First-principles data

## Al2SbAs (Pmc21)
r2SCAN+rVV10 results
calculated E_gap: 1.26 eV